removal of one neutral fluorine atom from gaseous IrH₂F₂⁻ to leave IrH₂F⁻
functional: ωB97M-V//ωB97X-D3(BJ)
remark: not checked against measurements
0 K dissociation energy: 4.22 eV

Mo(CO)₆ on amorphous Si₃N₄ (4.3 NH₂ and 4.3 NH per nm²), coverage 0.86 per nm², reacted: MoC6H2NO6 (with NH2 from the surface, on Si)
functional: rev-vdW-DF2//r2SCAN+rVV10
remark: not checked against measurements; one small patch, and a learned potential made the glass; the surface is metastable, as it has a lower form; other products may be lower
energy change on reactive adsorption of the gas-phase molecule (negative if exothermic): -0.49 eV

hydrogen interstitial (H_i) in amorphous In-Ga oxide with In:Ga = 3:1, 180-atom sample no. 5
functional: r²SCAN
remark: a learned potential made the glass; the activation energy is too high, to judge by measurements
effective long-range hopping barrier with the deepest site as energy zero, charge +1: 1.67 eV

amorphous In-Ga oxide (In:Ga = 2:1), O atom (bonded to 4 In; 3.18 Å from the defect) at an O vacancy (charge 0; the missing O was bonded to 4 In; nearest metals In at 1.9 Å, In at 2.1 Å, In at 2.2 Å, In at 2.6 Å and In at 3.6 Å)
functional: r²SCAN
remark: such values missed their lab check; a learned potential made the glass; it may ionize in a larger cell
¹⁷O NMR quadrupolar coupling parameter C_Q: 2.23 MHz
asymmetry parameter η of the electric field gradient tensor: 0.44

amorphous In-Ga-Zn oxide (In:Ga:Zn = 3:1:1), O atom (neighbours Zn at 1.99 Å (which has 4 O), In at 2.07 Å (5 O), In at 2.09 Å (5 O)), defect-free, quenched sample 2, 1 eV broadening, energy scale calibrated to ZnO's measured peak
functional: r2SCAN with a full core hole
remark: not checked against measurements; a learned potential made the glass
maximum cross-section σ_max of the 1st of 3 O K-edge absorption peaks: 0.82 Mb
O K-edge XANES peak height (absolute cross section, 2nd of 3 peaks): 0.76 Mb
σ_peak (O K-edge XAS, peak 3 of 3): 0.60 Mb

ferroelectric orthorhombic HfO₂, oxygen divacancy, charge -1, spin 1/2, on the O site with 4 Hf at a mean 2.18 Å and the O site with 4 Hf at a mean 2.18 Å, about C1 symmetry, nucleus: Hf with 6 O at 2.03 to 2.20 Å, 3.32 Å from the atom with the most spin
functional: HSE
remark: hardly checked against measurements for such a metal; this charge is never the stable one; the electron may be partly the host's own; the orbital term is left out, and may be large; the isotropic part lacks core polarization
¹⁷⁷Hf principal hyperfine coupling constant (smallest in magnitude): 13.7 MHz
principal component of A(¹⁷⁷Hf) with the second-largest magnitude: 17.6 MHz
¹⁷⁷Hf HFC principal value A_ii (greatest in magnitude): 21.6 MHz

SiC in F-43m, slip by 1/2[110] on (001), between atomic planes 1.09 Å apart
functional: HSE06 on r2SCAN geometries
remark: not checked against measurements; the cell has little or no gap
unstable SFE with out-of-plane relaxation only: 7872 mJ/m²

Ta₂N in P-31m, vacancy-assisted Li migration, on Ta's site, paired with a vacancy of Ta
functional: PBEsol on r2SCAN geometries
remark: the same calculation in r2SCAN missed its lab check
activation energy for diffusion with a frozen-in vacancy concentration: 3.30 eV

α-cristobalite SiO2(101) with 4.9 single silanols per nm², surface O atom (bonded to H and Si, and to Ru of the adsorbate; 0.3 Å below the adsorbate-free surface's top heavy atom) beside the adsorbed product of the step Ru(chd)(CO)3 → Ru(chd)(CO)2* + CO (chd = 1,3-cyclohexadiene), coverage 0.61 per nm²
functional: r2SCAN+rVV10
remark: the product may have lower forms
oxygen–hydrogen bond length: 0.97 Å
oxygen–silicon bond length: 1.65 Å
O(surface)-Ru(adsorbate) bond distance: 2.33 Å

rutile TiO2 with 1 Al for Ti and 1 interstitial Li in 8 formula units, lowest arrangement found, stress-free, space group P1, the ideal rutile cell's axes a ≤ b
functional: PBEsol on r2SCAN+rVV10 geometries
remark: this method missed its lab check
ion-clamped dielectric constant in the a direction: 6.24
clamped-ion permittivity along the b axis: 6.38
high-frequency dielectric constant along c: 7.49

5-atom Ni cluster on bare Ta-terminated θ-TaN(0001), lowest form found, unreacted with the surface
functional: GGA-PBEsol
remark: the same calculation in r2SCAN+rVV10 missed its lab check
average adatom–adatom binding energy per atom of the cluster, isolated-adatom reference (positive = attractive): 0.12 eV
adatom detachment energy (one atom, final state an isolated adatom): 0.29 eV
energy per atom above the bulk-metal reference: -0.31 eV
E_b/n relative to isolated gas-phase atoms (positive = bound): 5.77 eV
energy required to break up into separate 3- and 2-atom clusters on the surface: 0.36 eV

layered hexagonal (held flat) AlN with Mg on 25% of the cation sites and Ta on 12.5% of the cation sites, clamped to the wurtzite phase's (0001) plane at +2% biaxial strain, one quasi-random Al30Mg12Ta6N48 cell
functional: HSE06 on r2SCAN+rVV10 geometries
remark: not checked against measurements
ΔE relative to the wurtzite film: 107.5 meV per formula unit

fcc Al(111) / melt-quenched TiN (≈ 10 Å) / fcc Al(111) trilayer, the lowest in energy of 3 small samples, listed from the bottom up, close-packed rows parallel, the two leads aligned
functional: r2SCAN + Landauer transport
remark: this method missed its lab check on sharp joins of pure metals; a learned potential made the glass; the film has reacted with the leads
resistance-area product: 3.80 fΩ m²
mean electron reflectance: 84.2 %
area-normalised Landauer conductance, G/A: 0.2213 ×10¹⁵ S/m²

bcc Mo(110) / 28.3 O atoms per nm² / bcc W(110) junction, listed from the bottom up, strained by up to 0.3%, close-packed rows parallel
functional: PBEsol + Landauer transport
remark: the same calculation in r2SCAN missed its lab check on sharp joins of pure metals; an idealized interface; its magnetic state is unsure
resistance-area product: 14.8 fΩ m²
average reflection probability R for electrons incident from the lower Mo side: 94.7 %
1 − T̄ for electrons incident from the upper W (T̄ = mean transmission probability): 92.9 %
area-normalised Landauer conductance, G/A: 0.06340 ×10¹⁵ S/m²

LiMgAuSn in F-43m, r2SCAN structure
functional: LAK
remark: the lattice has imaginary phonons at 295 K in one or more functionals
ρ₀λ figure of merit in the constant-mean-free-path approximation: 32.7 ×10⁻¹⁶ Ω m²

single Ru atom on freestanding pristine monolayer 1H-TaS₂
functional: r2SCAN+rVV10 on rev-vdW-DF2 geometries
remark: not checked against measurements; a trap on the path costs more to leave; noisy, as this method makes the sheet falsely magnetic
cross-layer diffusion barrier starting at the landing site: 2.41 eV